Simulation summary

Task: estimate the hybrid DFT (HSE06) result for Ni7GaP2 (space group #139).
Answer: DOS near EF (about ±0.2 eV) 0.276 states/eV per atom

Task: estimate the r²SCAN+SOC result for a Ti2In2N(11-20) slab (space group #166) (10.9 Å thick film).
Answer: DOS near EF (about ±0.2 eV) 0.567 states/eV per atom